Compound & Symmetry & System & Functional & Remark & Result \\
\hline
zinc-blende indium phosphide & F$\bar{4}$3m, No. 216 & ruthenium on the indium site (RuIn), μ$_{tot}$(q = 0) = 1 μB, μ$_{tot}$(q = -1) = 2 μB & DD-r2SCAN & from an extrapolated curve; such barriers missed their lab check, and real ones can be far lower & classical activation energy for hole capture at charge -1, from the CC diagram 1.79 eV \\
H-precovered AlN(0001) & - & reaction GaCl(g) + H* → GaHCl* (insertion in a surface bond) at a surface Al atom, three-quarters of the surface atoms H-terminated, A = 1.00 nm² per cell & HSE06-D3(BJ)//r2SCAN+rVV10 & not checked against measurements; other bonds change too & reaction energy from separated reactants to product -2.57 eV \\
amorphous In-Zn mixed oxide with a molar In-to-Zn ratio of 1:5 & - & Zn atom (bonded to 4 O; 2.46 Å from the defect) at interstitial H (charge +1; as a hydroxyl; nearest metals Zn at 2.4 Å, Zn at 2.4 Å, Zn at 2.5 Å, In at 2.7 Å and Zn at 2.7 Å) & DFT-r2SCAN & not checked against measurements; a learned potential made the glass; without the cell's charged background, about 0.2 eV higher per unit of positive charge; with the core hole its sign may differ & initial-state zinc 1s core-electron binding energy minus its mean value in the film without defects -0.11 eV; initial-state Zn 1s core-level binding energy shift relative to the same atom in the defect-free structure 0.17 eV \\
adsorbed HCOOH on Ru(0001) with preadsorbed CH$_3$ at 5.9 per nm² & - & supercell area of 1.02 nm² & rev-vdW-DF2 & - & sum of net atomic Bader charges over the adsorbate -0.13 e; work function change upon adsorption, ΔΦ -0.01 eV; maximum harmonic vibrational wavenumber of the adsorbate 2978 cm-1 \\
hexagonal lanthanum oxide & - & germanium–germanium defect pair (GeLa–GeLa), minimum-energy configuration at every charge state & DD-r2SCAN & the pair may not be bound; not checked against measurements & defect relaxation volume in charge state +2 at E$_F$ = E$_{VBM}$ -3.8 Å3; relaxation volume in charge state +2 with the Fermi level at the conduction band minimum -2.8 Å3; change in formation energy per unit tensile biaxial strain in the (001) plane for charge state +2 with the Fermi level at the valence band maximum 405 meV/%; dE_f/dε for uniaxial stress ∥ [100] (ε > 0 in tension, q = +2, E$_F$ = E$_{VBM}$, min. over orientations) -109 meV/%; formation energy change per unit tensile strain under [100] uniaxial stress, highest value over orientations, q = +2, E$_F$ at the valence band maximum 179 meV/% \\
amorphous mixed oxide of indium, gallium and zinc in the atomic proportions 1:1:2 & - & O atom (of a hydroxyl; neighbours Zn at 2.01 Å (which has 4 O), Zn at 2.02 Å (4 O), Zn at 2.03 Å (3 O); H at 0.987 Å; 0.99 Å from the defect) at interstitial H (charge -1; as a hydroxyl; nearest metals Zn at 2.4 Å, Zn at 2.4 Å, Zn at 2.5 Å, Zn at 2.8 Å and In at 2.9 Å) & LAK ΔSCF on r2SCAN geometries & a learned potential made the glass; it may ionize in a larger cell; metals trap two of the electrons, and in HSE06 such forms are almost never as stable as charge +1; includes a lasting rearrangement of the glass; without the cell's charged background, about 0.2 eV higher per unit of positive charge & O 1s core-level binding energy shift relative to the O average in the defect-free film 1.70 eV \\
reconstructed F-terminated a-SiO$_2$ surface & - & one impact of a neutral 25 eV Kr atom, normal incidence, impact parameters 0.56 Å to F (1.4 Å deep) and 0.92 Å to Si (2.3 Å deep), slab at 0 K, depth measured from the topmost host atom, positive inward & r2SCAN molecular dynamics & the total energy wasn't well conserved; one trajectory, not a mean; a learned potential made the glass & kinetic energy of the substrate at t = 78.2 fs 8.12 eV; kinetic energy of the substrate at t = 144.3 fs 8.78 eV; kinetic energy of the substrate at t = 257.7 fs 7.16 eV; kinetic energy of the substrate at t = 350.1 fs 5.10 eV; kinetic energy of the substrate at t = 410.1 fs 4.77 eV; kinetic energy of the substrate at t = 452.1 fs 4.43 eV \\
Al(C$_2$H$_5$)$_3$(a) → Al(C$_2$H$_5$)$_2$(a) + C$_2$H$_5$(a) on Al-terminated Al$_3$Ta(110) with 5.0 adsorbed C$_2$H$_5$ per nm² & - & supercell area of 1.4 nm² & optB88-vdW//rev-vdW-DF2 & the same calculation in rev-vdW-DF2 missed its lab check on clean surfaces' barriers; the layer rearranges into a higher form than its reference, and a lower one may exist; no saddle, and the path may rise further & E$_a$,app along the proposed path (gas-phase reactant as reference) 1.34 eV \\
clean gold (111) surface & - & ordered monolayer of the sulfonic acid C10H5F17O3S (R-SO3H → RSO3* + ½ H2, R = 1H,1H,2H,2H-perfluorodecyl), molecules packed at 3.43 per nm², 1 to a cell & rev-vdW-DF2 & this kind of calculation missed its lab check; such changes were mostly too negative; without the herringbone reconstruction & work-function modification Δϕ due to the coating 1.28 eV \\
monoclinic hafnium oxide & P2$_1$/c, No. 14 & strontium–titanium defect pair (SrHf–TiHf), minimum-energy configuration at every charge state & DFT-HSE06 & not checked against measurements & defect relaxation volume in charge state -2 at E$_F$ = E$_{VBM}$ 11.3 Å3; relaxation volume in charge state -2 with the Fermi level at the conduction band minimum 11.2 Å3; change in formation energy per unit tensile biaxial strain in the (001) plane for charge state -2 with the Fermi level at the valence band maximum -184 meV/%; strain derivative of the defect formation energy under uniaxial tension along [100], charge state -2, Fermi level at the VBM -138 meV/% \\
bare rutile TiO$_2$(110) & - & ordered monolayer of the amine C12H27N (R-NH2 → RNH2*, R = dodecyl), molecules packed at 2.61 per nm², 1 to a cell & rev-vdW-DF2 & not checked against measurements; sensitive to the slab's thickness & reaction energy per molecule relative to the uncoated surface and gas-phase molecules (negative = favorable) -2.28 eV; areal reaction energy ΔE/A (uncoated surface and gas as reference, ΔE < 0 favorable) -6.0 eV/nm² \\
first transition state in the aqueous cleavage of the B-O bond of BF2-OSi(OH)3 (a cluster model of borosilicate glass) by two HF & - & 3 further explicit waters, etchant at 1 mol/L, its parts already together, associative path; at this point: B-F forms and 3 H transfers & B3LYP-D4/C-PCM & - & interatomic distance r(B-O) for the bond to the departing group 1.347 Å; absolute value of the imaginary frequency 189 cm-1; B···F distance for the bond being formed 2.220 Å; angle between the forming bond and the leaving-group bond 98 deg \\